Simulation summary

According to DFT (PBE), Zn4Si3GeN8 (space group #1) has a bulk elastic modulus of 165 GPa.

According to AM05, PtPd intermetallic (space group #141) has a DOS near EF (about ±0.2 eV) of 2.021 states/eV per atom and a ⟨vF⟩ of 2.638 10⁵ m/s.